{"formula": "amorphous SiO2 of low density", "case": "one NO molecule, at one cell's bottleneck, centred 3.23 Å from the nearest atom of the undisturbed glass, closest contact N to O 3.22 Å", "xc": "transition-state theory on r2SCAN+rVV10", "remark": "not checked against measurements; the glass is a bond-switching model; the search can miss sites where the gas takes an electron or reacts; the top is approximate, as no saddle converged; uncertain by an order of magnitude or more; a real film may be far more permeable", "log10 of that cell's dilute-gas permeability in mol/(m s Pa) at 25 °C": -10.5, "log10 of that cell's dilute-gas permeability in mol/(m s Pa) at 200 °C": -11.4, "log10 of that cell's dilute-gas permeability in mol/(m s Pa) at 400 °C": -11.8, "log10 of that cell's dilute-gas permeability in mol/(m s Pa) at 900 °C": -12.1}
{"formula": "vitreous GeSe₂", "case": "one HCl molecule, in the limiting constriction of one cell, whose centre lies 1.99 Å from the nearest atom of the undistorted network, shortest contact 2.02 Å for H···Se", "xc": "transition-state theory on r2SCAN+rVV10", "remark": "not checked against measurements; a learned potential made the glass; may hold only below about 10^4 Pa; a lower path may be missing; uncertain by an order of magnitude or more; a real film may be far more permeable", "log10 of that cell's dilute-gas permeability in mol/(m s Pa) at 25 °C": -24.2}
{"formula": "vitreous TiSi₂O₆", "case": "one Ar atom, at one cell's bottleneck, in a ring of 2 Ti, 4 Si and 6 O atoms, centred 1.86 Å from the nearest atom of the undisturbed glass, closest contact Ar to O 2.66 Å", "xc": "transition-state theory on r2SCAN+rVV10", "remark": "not checked against measurements; a learned potential made the glass; uncertain by an order of magnitude or more; a real film may be far more permeable", "log10 of that cell's dilute-gas permeability in mol/(m s Pa) at 25 °C": -36.6, "log10 of that cell's dilute-gas permeability in mol/(m s Pa) at 200 °C": -28.4, "log10 of that cell's dilute-gas permeability in mol/(m s Pa) at 400 °C": -24.2, "log10 of that cell's dilute-gas permeability in mol/(m s Pa) at 900 °C": -19.9}
{"formula": "vitreous CaMgSi₂O₆", "case": "one He atom", "xc": "transition-state theory on PBE0-D3(BJ) on r2SCAN+rVV10 geometries", "remark": "not checked against measurements; a learned potential made the glass; uncertain by an order of magnitude or more; a real film may be far more permeable; in some cells what the saddle joins is unconfirmed, or the barrier is only a lower bound for its path", "decadic logarithm of the gas permeability coefficient in mol/(m s Pa), low-concentration limit, 25 °C, median of 5 model cells": -28.3, "decadic logarithm of the gas permeability coefficient in mol/(m s Pa), low-concentration limit, 200 °C, median of 5 model cells": -22.7, "decadic logarithm of the gas permeability coefficient in mol/(m s Pa), low-concentration limit, 400 °C, median of 5 model cells": -19.9, "decadic logarithm of the gas permeability coefficient in mol/(m s Pa), low-concentration limit, 900 °C, median of 5 model cells": -17.1}
{"formula": "a-SiOₓ (x = 1.5, Si₄₄O₆₆ model)", "case": "one He atom, at one cell's bottleneck, in a ring of 7 Si and 5 O atoms, centred 2.28 Å from the nearest atom of the undisturbed glass, closest contact He to O 2.38 Å", "xc": "transition-state theory on r2SCAN+rVV10", "remark": "not checked against measurements; the glass is a bond-switching model; uncertain by an order of magnitude or more; a real film may be far more permeable", "log10 of that cell's dilute-gas permeability in mol/(m s Pa) at 25 °C": -16.4, "log10 of that cell's dilute-gas permeability in mol/(m s Pa) at 200 °C": -15.2, "log10 of that cell's dilute-gas permeability in mol/(m s Pa) at 400 °C": -14.5, "log10 of that cell's dilute-gas permeability in mol/(m s Pa) at 900 °C": -13.9}
{"formula": "silicon-rich amorphous SiN:H network in which H makes up 13% of the atoms (Si₅₂N₅₆H₁₆ cell)", "case": "one Ar atom, at one cell's bottleneck, in a ring of 8 Si and 5 N atoms, centred 1.39 Å from the nearest atom of the undisturbed glass, closest contact Ar to H 2.13 Å", "xc": "transition-state theory on r2SCAN+rVV10", "remark": "not checked against measurements; the glass is a bond-switching model; uncertain by an order of magnitude or more; a real film may be far more permeable", "log10 of that cell's dilute-gas permeability in mol/(m s Pa) at 25 °C": -71.0, "log10 of that cell's dilute-gas permeability in mol/(m s Pa) at 200 °C": -50.0, "log10 of that cell's dilute-gas permeability in mol/(m s Pa) at 400 °C": -39.4}
{"formula": "vitreous Ta₃N₅", "case": "one He atom, at one cell's bottleneck, in a ring of 4 Ta and 4 N atoms, centred 1.82 Å from the nearest atom of the undisturbed glass, closest contact He to N 2.04 Å", "xc": "transition-state theory on r2SCAN+rVV10", "remark": "not checked against measurements; a learned potential made the glass; uncertain by an order of magnitude or more; a real film may be far more permeable", "log10 of that cell's dilute-gas permeability in mol/(m s Pa) at 25 °C": -43.7, "log10 of that cell's dilute-gas permeability in mol/(m s Pa) at 200 °C": -32.5, "log10 of that cell's dilute-gas permeability in mol/(m s Pa) at 400 °C": -26.8}
{"formula": "organosilicate glass (SiCOH) with 25% of its bridges as Si-CH₂-Si (Si₃₂C₁₆O₄₈H₃₂ model)", "case": "one HF molecule, at one cell's bottleneck, in a ring of 8 Si, 2 C and 6 O atoms, centred 2.17 Å from the nearest atom of the undisturbed glass, closest contact H to O 1.57 Å", "xc": "transition-state theory on r2SCAN+rVV10", "remark": "not checked against measurements; the glass is a bond-switching model; may hold only below about 10^2 Pa; uncertain by an order of magnitude or more; a real film may be far more permeable", "log10 of that cell's dilute-gas permeability in mol/(m s Pa) at 25 °C": -15.6}
{"formula": "vitreous GeO₂", "case": "one N2 molecule, at one cell's bottleneck, in a ring of 7 Ge and 7 O atoms, centred 2.38 Å from the nearest atom of the undisturbed glass, closest contact N to O 2.70 Å", "xc": "transition-state theory on r2SCAN+rVV10", "remark": "not checked against measurements; a learned potential made the glass; uncertain by an order of magnitude or more; a real film may be far more permeable", "log10 of that cell's dilute-gas permeability in mol/(m s Pa) at 25 °C": -22.9, "log10 of that cell's dilute-gas permeability in mol/(m s Pa) at 200 °C": -19.9, "log10 of that cell's dilute-gas permeability in mol/(m s Pa) at 400 °C": -18.3}
{"formula": "vitreous GeSe", "case": "one N2 molecule", "xc": "transition-state theory on PBE0-D3(BJ) on r2SCAN+rVV10 geometries", "remark": "not checked against measurements; a learned potential made the glass; uncertain by an order of magnitude or more; a real film may be far more permeable; in some cells a lower path may be missing, or the top is approximate, as no saddle converged, or the barrier is only a lower bound for its path", "decadic logarithm of the gas permeability coefficient in mol/(m s Pa), low-concentration limit, 25 °C, median of 5 model cells": -39.8, "decadic logarithm of the gas permeability coefficient in mol/(m s Pa), low-concentration limit, 200 °C, median of 5 model cells": -30.7, "decadic logarithm of the gas permeability coefficient in mol/(m s Pa), low-concentration limit, 400 °C, median of 5 model cells": -26.0}
{"formula": "vitreous SnO₂", "case": "one Ar atom, at one cell's bottleneck, in a ring of 5 Sn and 5 O atoms, centred 1.63 Å from the nearest atom of the undisturbed glass, closest contact Ar to O 2.40 Å", "xc": "transition-state theory on r2SCAN+rVV10", "remark": "not checked against measurements; a learned potential made the glass; bonds of the glass change; uncertain by an order of magnitude or more; a real film may be far more permeable", "log10 of that cell's dilute-gas permeability in mol/(m s Pa) at 25 °C": -88.5, "log10 of that cell's dilute-gas permeability in mol/(m s Pa) at 200 °C": -61.1, "log10 of that cell's dilute-gas permeability in mol/(m s Pa) at 400 °C": -47.2}
{"formula": "BSG dielectric containing four boron atoms per 15 silicon atoms (represented by Si₃₀B₈O₇₂)", "case": "one H2O molecule, at one cell's bottleneck, in a ring of 8 Si, 2 B and 10 O atoms, centred 2.21 Å from the nearest atom of the undisturbed glass, closest contact H to O 1.86 Å", "xc": "transition-state theory on r2SCAN+rVV10", "remark": "not checked against measurements; the glass is a bond-switching model; a lower path may be missing; uncertain by an order of magnitude or more; a real film may be far more permeable", "log10 of that cell's dilute-gas permeability in mol/(m s Pa) at 200 °C": -20.7, "log10 of that cell's dilute-gas permeability in mol/(m s Pa) at 400 °C": -19.1, "log10 of that cell's dilute-gas permeability in mol/(m s Pa) at 900 °C": -17.2}
{"formula": "vitreous TiO₂", "case": "one triplet O2 molecule, in the limiting constriction of one cell, whose centre lies 1.35 Å from the nearest atom of the undistorted network, shortest contact 2.16 Å for O···Ti", "xc": "transition-state theory on r2SCAN+rVV10", "remark": "not checked against measurements; a learned potential made the glass; bonds of the glass change; the search can miss sites where the gas takes an electron or reacts; what the saddle joins is unconfirmed; the gas is partly an ion, which semilocal DFT favours; some of the gas's spin passes to the glass; the barrier is only a lower bound for its path; a lower path may be missing; the top is approximate, as no saddle converged; uncertain by an order of magnitude or more; a real film may be far more permeable", "log10 of that cell's dilute-gas permeability in mol/(m s Pa) at 25 °C": -73.8, "log10 of that cell's dilute-gas permeability in mol/(m s Pa) at 200 °C": -52.4, "log10 of that cell's dilute-gas permeability in mol/(m s Pa) at 400 °C": -41.5}
{"formula": "amorphous Na2Si2O5", "case": "one He atom, at one cell's bottleneck, in a ring of 3 Na, 2 Si and 5 O atoms, centred 1.96 Å from the nearest atom of the undisturbed glass, closest contact He to Na 2.12 Å", "xc": "transition-state theory on r2SCAN+rVV10", "remark": "not checked against measurements; a learned potential made the glass; uncertain by an order of magnitude or more; a real film may be far more permeable", "log10 of that cell's dilute-gas permeability in mol/(m s Pa) at 25 °C": -20.3, "log10 of that cell's dilute-gas permeability in mol/(m s Pa) at 200 °C": -17.6, "log10 of that cell's dilute-gas permeability in mol/(m s Pa) at 400 °C": -16.2}
{"formula": "vitreous ZrSiO₄", "case": "one H2O molecule", "xc": "transition-state theory on PBE0-D3(BJ) on r2SCAN+rVV10 geometries", "remark": "not checked against measurements; a learned potential made the glass; may hold only below about 10^-7 Pa; for the intact gas, which may also react with the glass; uncertain by an order of magnitude or more; a real film may be far more permeable; in some cells one of the path's saddles is unconfirmed, so the barrier may be too low, or a lower path may be missing", "decadic logarithm of the gas permeability coefficient in mol/(m s Pa), low-concentration limit, 25 °C, median of 5 model cells": -28.5}
{"formula": "vitreous Nb₂O₅", "case": "one H2O molecule", "xc": "transition-state theory on r2SCAN+rVV10", "remark": "not checked against measurements; a learned potential made the glass; may hold only below about 10^-8 Pa; for the intact gas, which may also react with the glass; uncertain by an order of magnitude or more; a real film may be far more permeable; in some cells one of the path's saddles is unconfirmed, so the barrier may be too low, or a lower path may be missing, or what the saddle joins is unconfirmed, or the barrier is only a lower bound for its path, or the energy may include a settling of the glass", "decadic logarithm of the gas permeability coefficient in mol/(m s Pa), low-concentration limit, 25 °C, median of 5 model cells": -18.5}